Calculated properties

According to DFT-PBEsol, SnGe2N4 (P21/m, No. 11) has a cell volume per atom of 14 Å3/atom.

According to DFT-r2SCAN, HgZnS2 (P63mc, No. 186) (+2.25% uniaxial strain along [1-100]) has a mean strain normal to the load axis of -0.741 %.

According to GFN1-xTB (tight binding), rock-salt silver(I) chloride (+3% shear strain between [001] and [110]) has a strain energy of 0.155 meV atom⁻¹ and a shear stress component of 0.079 GPa.

According to DFT-PBE, Hf2W2NbN5 (Cm, No. 8) (on the lattice of Hf2Ti2NbN5) has a calculated E_gap of 0.0 eV.